DFT (PBEsol) run on Gd9ZnGa2 (space group Cmmm) finished: K0 = 41 GPa
DFT (PBEsol) run on SrCuSeF (space group P4/nmm) finished: K0 = 68 GPa
DFT (PBEsol) run on Ni3Ag2Cu2 (space group C2/m), same cell size and shape as Pd3Ag2Cu2 finished: K0 = 73 GPa
DFT (PBEsol) run on Nb3Ag (space group P4/nmm) finished: K0 = 170 GPa
rev-vdW-DF2 run on cadmium oxide (space group P3221), same cell size and shape as HgO (remark: doubtful: a control may not isolate what it is meant to, or may not be quite as described) finished: K0 = 57 GPa [experiment: unstrained CdO (Fm-3m): bulk modulus 140 GPa]
PET-OMat-S (machine-learned potential) run on ZrFeCoIn (space group F-43m) finished: K0 = 142 GPa
rVV10 run on carbon dioxide (space group P42/mnm) finished: K0 = 10 GPa [experiment: CO2 (I, Pa-3): bulk modulus 6 GPa (high-pressure phase, zero-pressure value)]
DFT (PBEsol) run on tin diselenide (space group Pbca) finished: K0 = 30 GPa
DFT (PBEsol) run on HfPo (space group P63/mmc) finished: K0 = 89 GPa
r2SCAN meta-GGA run on Na2AgAuTe2 (space group P-6m2) finished: K0 = 33 GPa
EAM (force field) run on FePd2PtNi4 (space group Pm) finished: K0 = 172 GPa
DFT (PBEsol) run on CaAuBi (space group P63/mmc) finished: K0 = 51 GPa
PET-OMat-S (machine-learned potential) run on CuPd4In (space group Cmmm) finished: K0 = 145 GPa
DFT (PBEsol) run on Ba3ZnSe4 (space group R-3c) finished: K0 = 39 GPa
HSE06 hybrid DFT run on VMo6Cr (space group Cmmm) finished: K0 = 277 GPa
rev-vdW-DF2 run on hafnium disulfide (space group P-3m1), same cell size and shape as PtS2 finished: K0 = 124 GPa